Calculated properties

Formula; Theory; Remark; Log10 of the forward rate constant in s⁻¹ (200 °C); Log10 of the forward rate constant in s⁻¹ (300 °C); Log10 of the forward rate constant in s⁻¹ (400 °C); Log10 of the backward rate constant in s⁻¹ (300 °C, per site at unit coverages)
CH₃CH₂C(O)CHCCC* dissociation to CH₃CHC(O)CHCCC* + H* at the (211) surface of iridium; harmonic transition-state theory on rev-vdW-DF2; this method missed its lab check on barriers; 6.6; 7.6; 8.3; 2.7